Computed values

Fe3PbSi2 (space group P-6m2) / MACE-MPA-0 (machine-learned potential) / shear modulus (Hill average) 43.73 GPa / Young's modulus (Hill average) 118.0 GPa / elastic constant C11 229.7 GPa / elastic constant C12 118.6 GPa / elastic constant C13 62.71 GPa / elastic constant C33 226.9 GPa
Au3SnBiSb (space group Cmcm) / MACE-MPA-0 (machine-learned potential) (remark: doubtful: the cell and its end members may not have kept one structure) / energy of mixing from Au3SnSb2 and Au3SnBi2 in the I4/mmm structure 5.087 meV/atom
Cs5AuO2Te (space group P4/mmm) / HSE06 / lowest optical phonon at the zone centre (negative if imaginary) 32.91 cm⁻¹
Al4N3P (space group P-43m), at 16 GPa / HSE06 / theoretical band gap 0.43 eV